r2SCAN, from the Fermi surface gives Sc3Bi2Se [Fddd, orthorhombic] a directionally averaged Drude plasma energy of 3.05 eV. DFT-r2SCAN gives the (010) surface of BaPd5P3 [Cmcm] an electron work function of 4.34 eV.